With HSE, we obtain for Rb2CaMgAs2 in P-4m2 a mean electron mass of 0.18 m_e.
With r²SCAN, we obtain for ordered ZnSe0.5Te0.5 in P3m1 a mean electron mass of 0.13 m_e.
Calculations on Sc4In3N7 in I4/mmm (under 3 GPa pressure) with mBEEF yield a mean electron mass of 0.37 m_e.
With rVV10, we obtain for CO2 phase III (under 2 GPa pressure) a mean electron mass of 0.74 m_e.
Calculations on SrCu3Ge4O12 in Im-3 with r²SCAN (remark: doubtful) yield a mean electron mass of 4.36 m_e.
With r2SCAN+D3(BJ), we obtain for MoClI3 in P63mc a mean electron mass of 1.01 m_e.
With GGA-PBEsol, we obtain for Mg6SnO8 in Fm-3m (ε_biax = +0.75% in the (001) plane) a mean electron mass of 0.33 m_e.
With TPSS, we obtain for B2 MgO a mean electron mass of 0.27 m_e.